Cu3Ni(110) slab [P4/mmm], 3.5 Å thick
functional: GGA-PBEsol
remark: doubtful
electronic density of states near the Fermi level (within about 0.2 eV): 1.020 states/eV per atom